DFT results

4H-lead(II) iodide [P63mc], 2D sheet, 4 layers by PBEsol+D3 -> conduction band minimum below the vacuum level 3.77 eV
monoclinic VLiF6 [C2/m], neutral lithium vacancy, 32-atom cell, from the pure elements by r2SCAN+D3(BJ)-ATM -> E_form 8.25 eV
orthorhombic WY3O7 [C2221], substitutional sulfur on the oxygen site (site 2 of 5), 1 in 28 by vdW-DF2 (remark: doubtful: it includes the strain energy of another functional's geometry) -> substitution energy E_sub 4.85 eV
cubic CoMnVSi [F-43m], substitutional titanium on the vanadium site, 1 in 8 by PBEsol+DMFT -> largest screened d-shell local moment in the paramagnetic phase 0.523 μB, max. instantaneous d moment 1.828 μB
Ba5Ta4O15 [P-3m1], Sn substituting for Ta (3-fold site), 1 in 4 by HSE06 (remark: doubtful: it includes the strain energy of another functional's geometry) -> substitution energy E_sub 7.93 eV
monoclinic Ni5IrCoMn2 [Cm] by PBEsol -> N(E) within ~0.4 eV of EF 1.447 states/eV per atom, spin polarization around the Fermi energy 3.27 %, largest local spin magnetic moment μ_spin 2.713 μB, E_mix (ref. Mn2Co2Ni5 and Mn2Ir2Ni5, both C2/m) 7.692 meV per atom
triclinic Y2La4O9 [P1] by HISS -> calculated largest gap near EF 6.030 eV, calculated highest occupied to lowest unoccupied eigenvalue gap 6.030 eV
monoclinic Hf3Ca2O8(1 1 0) [C2/m], 10.9 Å film by N12 -> ionization energy 5.76 eV